Computed values

amorphous InGaZnO4 (cooled at 270 K/ps), O atom (bonded to 1 Ga and 3 Zn; 3.59 Å from the defect) at an O vacancy holding two H (charge +2; as one H on metal and a hydroxyl; the missing O was bonded to 2 In, 1 Ga and 1 Zn; nearest metals Ga at 1.7 Å, Zn at 2.2 Å, In at 2.3 Å, In at 2.3 Å and In at 3.7 Å) | r2SCAN (remark: such values missed their lab check; a learned potential made the glass) | electric quadrupole coupling constant C_Q of the O-17 nucleus: -4.21 MHz | quadrupolar asymmetry parameter ηQ: 0.37